Q: What does HISS give for a near-interface Ge vacancy in Al2O3/Ge(001) (Ge region, 3.3 Å from its upper (001) boundary with Al2O3 (interface no. 1), 4 Ge in the site's first coordination shell) (remark: one site in one model; includes a wider rearrangement of the stack; the defect moves or rebonds away from this site; its rebonding leaves an atom further out short of a bond; not converged with the cell's size; a charge may be bound only by the small cell; the same calculation in HSE06 missed its lab check)?
A: The ε(0/-1) − E_VBM, Ge is 0.60 eV.

Q: What does r²SCAN give for interstitial hydrogen near the HfO2/Ge(001) heterointerface (3.9 Å into Ge from interface 1, upper Ge(001)/HfO2 interface, 1 Ge bonds at q = +1, 1 Ge bonds at q = -1) (remark: one site in one model; one charge is only metastable; includes a wider rearrangement of the stack; not converged with the cell's size; its depth differs with its charge; the same calculation in HSE06 missed its lab check)?
A: The ε(+1/0) − E_VBM, Ge is 2.53 eV and the ε(+1/-1) − E_VBM, Ge is 1.30 eV.

Q: What does HISS give for a regular Ge-Ge bond near the interface of nitrided GeO2 on Ge(001) (0.1 Å into the amorphous GeO2 from interface 2, at a site bonded to 3 Ge + 1 O) (remark: one site in one model; a metastable level in HSE06; not converged with the cell's size; the same calculation in HSE06 missed its lab check)?
A: The ε(-1/-2) − E_VBM, Ge is 0.70 eV.

Task: estimate the HISS result for a Ge vacancy near the interface of SiO2 on Ge(001) (4.9 Å into the Ge from interface 1, at a site bonded to 4 Ge) (remark: one site in one model; not converged with the cell's size; the same calculation in HSE06 missed its lab check).
Answer: ε(0/-1) − E_VBM, Ge 0.18 eV, ε(-1/-2) − E_VBM, Ge 0.63 eV and ε(-2/-3) − E_VBM, Ge 0.84 eV